compound; space group; system; functional; remark; result; measured
cubic ReO3; Pm-3m; Br substituting for O, 1 in 24; DFT-LDA; doubtful: it includes the strain energy of another functional's geometry; ΔE_sub 3.54 eV; -
Si7C5Ge2; I-4m2, tetragonal; -; DFT-LDA; -; heat of formation 0.10 eV/atom; -
UAuCu4; F-43m, cubic; Zn-on-Cu substitution, doped with 25% zinc; DFT (PBEsol); not the ground state; spin polarisation of the electronic states near the Fermi level 88.24 %; -
CrMnFeGa; F-43m, cubic; Cd-on-Mn substitution, 1-in-8 replacement; DFT (PBEsol); -; "mean density of states in a window of roughly ±0.4 eV centred on EF 1.010 states/eV per atom; spin polarisation of the electronic states near the Fermi level 13.90 %; net magnetic moment of the simulation cell (spin only) 0.830 μ_B; maximum atom-resolved spin moment 0.314 μ_B"; -
ScRhCu2; I4/mmm, tetragonal; -; DFT-LDA; -; Debye temperature derived from elastic moduli 411.3 K; -
RbGaH2; Pnma, orthorhombic; Zn-on-Ga substitution, 1-in-16 replacement; r2SCAN meta-GGA; -; "a-axis lattice constant 7.524 Å; unit-cell parameter b 4.429 Å; lattice parameter c 9.573 Å; average of the 2 shortest interatomic distances from the doping site 1.677 Å; volumetric strain based on volume per atom 0.449 %"; -
NbW3MoC5; P3m1, trigonal; neutral C vacancy defect (site 2 of 5), relative to the pure elements, supercell of 40 atoms; DFT (PBEsol); -; E_form 2.50 eV; -
Ta3MoZn8; P3m1, trigonal; -; HISS; -; mean density of states in a window of roughly ±0.4 eV centred on EF 0.256 states/eV per atom; -
RhCo; I41/amd; (100) surface, 7.2 Å film; HSE06 hybrid DFT; -; calculated band gap 0.00 eV; -
Cd5ZnSe5Te; P3; neutral Te-on-Cd antisite (site 3 of 3), 36-atom cell; r2SCAN meta-GGA; -; "mean outward NN displacement Δr around the defect 0.200 Å; maximum change in position of a host atom 0.248 Å"; -
Mg4PtSi2; R-3m, rhombohedral; -; r2SCAN meta-GGA; -; volume per atom 20.1 A^3/atom; -
TaNb2C2; R-3m, rhombohedral; (11-20) facet, 6.3-Å-thick slab; rev-vdW-DF2; doubtful: it includes the strain energy of another functional's geometry; γ_surf 3.52 J/m^2; -
Ca3Pd9B2Ge; P-3; La substituting for Ca (12-fold site), 1 in 9; HSE06 hybrid DFT; -; ΔE_sub -0.50 eV; -
SnGe3; P-1; Pb substituting for Sn (next to 2 Ge and 2 Sn), 1 in 8; BEEF-vdW; doubtful: it includes the strain energy of another functional's geometry; ΔE_sub 0.51 eV; -
Ca2IrPd3Sn4; P-4m2, tetragonal; Sc-on-Ca substitution, 1-in-8 replacement; r2SCAN meta-GGA; -; mean density of states in a window of roughly ±0.4 eV centred on EF 0.446 states/eV per atom; -
Os2O2Br3Cl; C2, monoclinic; -; rev-vdW-DF2; -; volume per atom 20.4 A^3/atom; -
wurtzite CdO; P63mc; -; HSEsol; -; calculated direct gap Eg,dir 1.004 eV; CdO (Fm-3m): smallest direct gap 2.22 eV (polycrystal, optical, degenerate n-type, annealed at 800 C, Burstein shifted, photocurrent spectroscopy)
Sr3LaPt8; Cm, monoclinic; neutral La-on-Sr antisite defect (next to 1 La, 12 Pt and 3 Sr), relative to the pure elements, supercell of 36 atoms; r2SCAN meta-GGA; -; E_form -0.65 eV; -
Zn2Mo3O8; P6_3mc, hexagonal; -; HSE06 hybrid DFT; doubtful: this method may have relaxed the cell to another structure than the given one; heat of formation -1.78 eV/atom; -
LaRhGe; P63/mmc; (11-20) surface, 6.4 Å film; optB88-vdW; doubtful: it includes the strain energy of another functional's geometry; γ_surf 1.35 J/m^2; -
MgHg2ZnS4; R3m, rhombohedral; Ga-on-Zn substitution, 1-in-4 replacement; HSE06 hybrid DFT; -; "calculated max. energy gap near EF 1.178 eV; calculated HOMO-LUMO energy gap ΔEHL 0.000 eV"; -
Ag3Pd3Cd2; Fmmm, orthorhombic; -; OFR2; -; mean density of states in a window of roughly ±0.4 eV centred on EF 0.257 states/eV per atom; -
Ba2LaAu; P4mm; (110) surface, 11.1 Å film; WC; doubtful: it includes the strain energy of another functional's geometry; γ_surf 0.70 J/m^2; -
Ag3CuCo2Sn2; R-3m, rhombohedral; Pt-on-Cu substitution, 1-in-4 replacement; HSE06 hybrid DFT; doubtful; net magnetic moment of the simulation cell (spin only) 15.66 μ_B; -